Simulation summary

| Crystal | Symmetry | System | Functional | Remark | Result |
|---|---|---|---|---|---|
| La5YO9 | Cm | -3.6% biaxial strain in the (010) plane | DFT-PBEsol | - | harmonic average of the effective mass of holes over crystal directions 2.359 mₑ; strain energy 21.47 meV per atom; ⟨σ∥⟩ (tension positive) -6.200 GPa |
| w-boron nitride | P63mc, #186 | - | DFT-PBEsol | - | harmonic average of the effective mass of holes over crystal directions 0.692 mₑ |
| tin zirconium selenide (Sn4ZrSe10) | P-3m1, #164 | - | rVV10 | doubtful: the gap is so narrow that the bands may be inverted | harmonic average of the effective mass of holes over crystal directions 0.456 mₑ |
| GeSi4C5 | I-4 | - | MS2 | - | harmonic average of the effective mass of holes over crystal directions 0.476 mₑ |
| SnSiO4 | P21/c, #14 | - | DFT-PBEsol | doubtful | harmonic average of the effective mass of holes over crystal directions 2.039 mₑ |
| hafnium titanium chloride (HfTiCl8) | P2, #3 | - | DFT-PBE | doubtful | harmonic average of the effective mass of holes over crystal directions 2.033 mₑ |
| AlBN2 | Pmma, #51 | at 3 gigapascals | rev-vdW-DF2 | - | harmonic average of the effective mass of holes over crystal directions 1.619 mₑ |
| magnesium zinc selenide (MgZn2Se3) | Imm2, #44 | ε_[001] = +4.5%, uniaxial | GLLB-SC | - | harmonic average of the effective mass of holes over crystal directions 0.384 mₑ |
| CaSr2TeO6 | C2/m, #12 | - | DFT-PBEsol | doubtful | harmonic average of the effective mass of holes over crystal directions 1.944 mₑ |
| gallium aluminum nitride (Ga2AlN3) | Cc, #9 | (001) in-plane biaxial strain of -2% | vdW-DF-cx | - | harmonic average of the effective mass of holes over crystal directions 0.494 mₑ |
| GeSi2N4 | R3m, #160 | - | DFT-PBE | - | harmonic average of the effective mass of holes over crystal directions 0.859 mₑ |
| SnGe3O8 | Cmmm, #65 | uniaxially strained by +2.4% along [010], zero transverse strain | revPBE+D3(BJ) | - | harmonic average of the effective mass of holes over crystal directions 1.525 mₑ |
| silver yttrium bromide (Ag3YBr6) | Fm-3m, #225 | with the lattice vectors of Na3YBr6 | DFT (r2SCAN) | - | harmonic average of the effective mass of holes over crystal directions 0.691 mₑ |
| B3NP2 | Imm2 | +1% biaxial strain in the (100) plane | DFT-PBEsol | - | harmonic average of the effective mass of holes over crystal directions 0.285 mₑ; strain energy 3.222 meV per atom; ⟨σ∥⟩ (tension positive) 5.535 GPa |
| Zn5SSe4 | R3m, #160 | +1% (0001) biaxial strain, out-of-plane dimension fixed | WC | - | harmonic average of the effective mass of holes over crystal directions 0.262 mₑ; strain energy 2.344 meV per atom; ⟨σ∥⟩ (tension positive) 1.671 GPa |
| Ga2TeSe | P63mc | - | r2SCAN+rVV10 | - | harmonic average of the effective mass of holes over crystal directions 0.273 mₑ; isotropic shear modulus μ (Hill approximation) 17.97 GPa; E_VRH 44.62 GPa; C11 89.15 GPa; C12 22.85 GPa |